Task: estimate the the Bethe-Salpeter equation (on r²SCAN's bands) result for Ba2 Cu2 O3 (C2/m).
Answer: BSE binding energy of the lowest singlet exciton 0.998 eV, energy of the first bright exciton relative to the lowest singlet exciton 258 meV, E(first non-dark singlet) − E(S1) 0.000 meV, total oscillator strength f_tot of the first bright exciton 0.42 per nm³, f_osc (first bright exciton, optimal polarization) 1.3 per nm³ and exciton singlet–triplet splitting 227.0 meV

Task: estimate the the Bethe-Salpeter equation (on r²SCAN's bands) result for P1 Rb3 Se4 (I-43m).
Answer: BSE binding energy of the lowest singlet exciton 0.882 eV, energy of the first bright exciton relative to the lowest singlet exciton 721 meV, E(first non-dark singlet) − E(S1) 721 meV and exciton singlet–triplet splitting 316.0 meV

Q: What does the Bethe-Salpeter equation (on r²SCAN's bands) give for F7 I1 Xe1 (I4/m) (gap: HSE06)?
A: The BSE binding energy of the lowest singlet exciton is 3.401 eV, the energy of the first bright exciton relative to the lowest singlet exciton is 1671 meV, the E(first non-dark singlet) − E(S1) is 1671 meV, the total oscillator strength f_tot of the first bright exciton is 0.22 per nm³, the f_osc (first bright exciton, optimal polarization) is 0.3 per nm³ and the exciton singlet–triplet splitting is 826.4 meV.

Q: What does the Bethe-Salpeter equation (on r²SCAN's bands) give for LiMgAlH6 (P321)?
A: The BSE binding energy of the lowest singlet exciton is 0.465 eV, the E(first non-dark singlet) − E(S1) is 0.000 meV and the exciton singlet–triplet splitting is 158.4 meV.

Task: estimate the the Bethe-Salpeter equation (on r²SCAN's bands) result for Ruddlesden-Popper Ba2SnO4 (gap: HSE06).
Answer: BSE binding energy of the lowest singlet exciton 0.364 eV, energy of the first bright exciton relative to the lowest singlet exciton 0.000 meV, E(first non-dark singlet) − E(S1) 0.000 meV, total oscillator strength f_tot of the first bright exciton 1.49 per nm³, f_osc (first bright exciton, optimal polarization) 2.2 per nm³ and exciton singlet–triplet splitting 88.4 meV

Q: What does the Bethe-Salpeter equation (on r²SCAN's bands) give for O8 Sn1 Ti3 (P2) (gap: HSE06)?
A: The BSE binding energy of the lowest singlet exciton is 0.503 eV, the energy of the first bright exciton relative to the lowest singlet exciton is 0.000 meV, the E(first non-dark singlet) − E(S1) is 0.000 meV, the total oscillator strength f_tot of the first bright exciton is 1.41 per nm³, the f_osc (first bright exciton, optimal polarization) is 4.2 per nm³ and the exciton singlet–triplet splitting is 48.8 meV.